DFT-r2SCAN predicts that an O atom (bonded to 2 In and 1 Ga at 1.84 to 2.13 Å) in amorphous ternary oxide containing indium and gallium in a mole ratio of 1 to 1 (sample 5, generated by quenching, no defect introduced) (remark: such values missed their lab check; a learned potential made the glass) has a quadrupole coupling C_Q of ¹⁷O of 5.45 MHz and a field-gradient asymmetry η of 0.14.
DFT-r2SCAN gives an O atom (bonded to 1 In, 1 Ga and 1 Zn at 1.80 to 2.09 Å) in a-InGaZnO (In:Ga:Zn = 1:4:1) (sample 7, generated by quenching, no defect introduced) (remark: such values missed their lab check; a learned potential made the glass) a quadrupole coupling C_Q of ¹⁷O of -5.66 MHz and a field-gradient asymmetry η of 0.69.
DFT-r2SCAN gives an O atom (bonded to 1 In and 3 Zn at 1.91 to 2.38 Å) in amorphous ternary oxide containing indium and zinc in a mole ratio of 1 to 2 (sample 4, generated by quenching, no defect introduced) (remark: such values missed their lab check; a learned potential made the glass; the sign means little, as η is near 1) a quadrupole coupling C_Q of ¹⁷O of 2.51 MHz and a field-gradient asymmetry η of 0.92.
HSE06 on r2SCAN geometries gives an O atom (bonded to 3 In and 1 Zn; 3.59 Å from the defect) at an O vacancy holding one H (charge +1; as H on metal; the missing O was bonded to 3 In and 1 Zn; nearest metals Zn at 2.0 Å, In at 2.1 Å, In at 2.2 Å, In at 2.8 Å and In at 3.5 Å) in amorphous ternary oxide containing indium and zinc in a mole ratio of 2 to 1 (remark: such values missed their lab check; a learned potential made the glass; the sign means little, as η is near 1) a quadrupole coupling C_Q of ¹⁷O of -2.80 MHz.
DFT-r2SCAN gives an O atom (bonded to 4 Zn; 3.79 Å from the defect) at interstitial H (charge -1; as a hydroxyl; nearest metals Zn at 2.3 Å, Zn at 2.5 Å, Zn at 2.8 Å, Zn at 3.0 Å and Zn at 3.4 Å) in amorphous ternary oxide containing gallium and zinc in a mole ratio of 1 to 5 (remark: such values missed their lab check; a learned potential made the glass; metals trap two of the electrons, and in HSE06 such forms are almost never as stable as charge +1; includes a lasting rearrangement of the glass; the sign means little, as η is near 1) a quadrupole coupling C_Q of ¹⁷O of 2.77 MHz and a field-gradient asymmetry η of 0.91.
HSE06 on r2SCAN geometries gives an O atom (bonded to 3 In; 3.05 Å from the defect) at an O vacancy (charge 0; the missing O was bonded to 3 In and 1 Ga; nearest metals Ga at 1.8 Å, In at 2.0 Å, In at 2.0 Å, In at 2.8 Å and In at 3.6 Å) in amorphous ternary oxide containing indium and gallium in a mole ratio of 1 to 2 (remark: such values missed their lab check; a learned potential made the glass) a quadrupole coupling C_Q of ¹⁷O of 5.59 MHz.
DFT-r2SCAN gives an O atom (bonded to 3 Ga; 2.62 Å from the defect) at an O vacancy holding one H (charge -1; as H on metal; the missing O was bonded to 3 Ga; nearest metals Ga at 1.5 Å, Ga at 1.7 Å, Ga at 2.0 Å, Ga at 3.1 Å and Ga at 3.3 Å) in amorphous Ga2O3 (remark: such values missed their lab check; a learned potential made the glass; metals trap two of the electrons) a quadrupole coupling C_Q of ¹⁷O of 6.46 MHz and a field-gradient asymmetry η of 0.23.
DFT-r2SCAN gives an O atom (bonded to 3 In; 3.08 Å from the defect) at interstitial H (charge -1; as H on metal; nearest metals Ga at 1.7 Å, In at 1.9 Å, Ga at 3.0 Å, In at 3.2 Å and In at 3.4 Å) in amorphous ternary oxide containing indium and gallium in a mole ratio of 2 to 1 (remark: such values missed their lab check; a learned potential made the glass; the structure isn't a minimum in HSE06; usually not the lowest form at this charge) a quadrupole coupling C_Q of ¹⁷O of 5.43 MHz and a field-gradient asymmetry η of 0.40.
HSE06 on r2SCAN geometries predicts that an O atom (bonded to 1 In and 2 Ga; 2.52 Å from the defect) at an O vacancy holding two H (charge +2; as one H on metal and a hydroxyl; the missing O was bonded to 2 In and 1 Ga; nearest metals Ga at 1.8 Å, In at 2.1 Å, In at 2.5 Å, Ga at 2.9 Å and Zn at 3.1 Å) in a-InGaZnO (In:Ga:Zn = 2:3:1) (remark: such values missed their lab check; a learned potential made the glass) has a quadrupole coupling C_Q of ¹⁷O of 6.41 MHz.
DFT-r2SCAN predicts that an O atom (bonded to 3 Ga; 3.08 Å from the defect) at an O vacancy holding two H (charge 0; as two H on metals; the missing O was bonded to 3 Ga; nearest metals Ga at 1.9 Å, Ga at 1.9 Å, Ga at 2.1 Å, Ga at 3.1 Å and Ga at 3.6 Å) in amorphous ternary oxide containing indium and gallium in a mole ratio of 1 to 5 (remark: such values missed their lab check; a learned potential made the glass) has a quadrupole coupling C_Q of ¹⁷O of 2.99 MHz and a field-gradient asymmetry η of 0.34.
HSE06 on r2SCAN geometries gives an O atom (bonded to 1 Ga and 3 Zn at 1.87 to 2.13 Å) (the lower in coupling of 2 such) in amorphous ternary oxide containing gallium and zinc in a mole ratio of 1 to 2 (sample 7, generated by quenching, no defect introduced) (remark: such values missed their lab check; a learned potential made the glass) a quadrupole coupling C_Q of ¹⁷O of -3.29 MHz.
LAK on r2SCAN geometries predicts that an O atom (bonded to 2 Ga and 1 Zn; 3.28 Å from the defect) at an O vacancy (charge 0; the missing O was bonded to 3 Ga; nearest metals Ga at 1.4 Å, Ga at 1.6 Å, Ga at 2.6 Å, Ga at 3.3 Å and Ga at 3.3 Å) in amorphous ternary oxide containing gallium and zinc in a mole ratio of 5 to 1 (remark: such values missed their lab check; a learned potential made the glass; includes a lasting rearrangement of the glass) has a quadrupole coupling C_Q of ¹⁷O of 4.90 MHz.
DFT-r2SCAN gives an O atom (bonded to 3 In and 1 Ga at 1.88 to 2.29 Å) in a-InGaZnO (In:Ga:Zn = 3:1:1) (sample 6, generated by quenching, no defect introduced) (remark: such values missed their lab check; a learned potential made the glass) a quadrupole coupling C_Q of ¹⁷O of -2.47 MHz and a field-gradient asymmetry η of 0.07.
DFT-r2SCAN predicts that an O atom (bonded to 1 Ga and 3 Zn at 1.85 to 2.38 Å) in amorphous ternary oxide containing gallium and zinc in a mole ratio of 1 to 1 (sample 8, generated by quenching, no defect introduced) (remark: such values missed their lab check; a learned potential made the glass; the sign means little, as η is near 1) has a quadrupole coupling C_Q of ¹⁷O of 2.30 MHz and a field-gradient asymmetry η of 0.90.
HSE06 on r2SCAN geometries gives an O atom (bonded to 1 Ga and 2 Zn; 2.98 Å from the defect) at interstitial H (charge -1; as H on metal; nearest metals Ga at 1.6 Å, Zn at 1.8 Å, Zn at 3.0 Å, Ga at 3.4 Å and Ga at 3.4 Å) in amorphous ternary oxide containing gallium and zinc in a mole ratio of 2 to 1 (remark: such values missed their lab check; a learned potential made the glass; usually not the lowest form at this charge) a quadrupole coupling C_Q of ¹⁷O of 5.56 MHz.
HSE06 on r2SCAN geometries gives an O atom (neighbours In at 2.07 Å (which has 6 O), In at 2.14 Å (6 O), In at 2.15 Å (5 O), In at 2.61 Å (7 O); 2.58 Å from the defect) at interstitial H (charge -1; as H on metal; nearest metals In at 1.9 Å, In at 1.9 Å, In at 2.4 Å, In at 3.1 Å and In at 3.2 Å) in amorphous ternary oxide containing indium and gallium in a mole ratio of 3 to 1 (remark: such values missed their lab check; a learned potential made the glass; usually not the lowest form at this charge) a quadrupole coupling C_Q of ¹⁷O of 2.13 MHz and a field-gradient asymmetry η of 0.37.